Formula; Symmetry; System; Method; Shear modulus [GPa]; Young's modulus of elasticity [GPa]
VFeB; P-62m; no spin; PBE; 175; 435